Simulation summary

Formula  Space group  Theory  Remark  Result
dibarium ferrite  C2/c, no. 15  r²SCAN+U shifted to the HSE06 gap  -  long-wavelength refractive index 1.97; optical permittivity ε<sub>opt</sub> 3.89; refractive index at 589 nm 2.03; Δn(λ → ∞) 0.096; optical birefringence at 589 nm 0.106; ν<sub>d</sub> 23
NiAsTe<sub>4</sub>  P2/m, no. 10  r²SCAN+rVV10  -  cell volume per atom 26.0 Å3/atom
BeNdRbF<sub>6</sub>  P2<sub>1</sub>/m, no. 11  HSE06 hybrid DFT  4f levels left out  theoretical minimum vertical gap between the valence and conduction bands 9.68 eV
Bi<sub>2</sub>Mg  Cmcm, no. 63  r²SCAN+rVV10  -  Mg–Bi nearest-neighbor distance 3.10 angstrom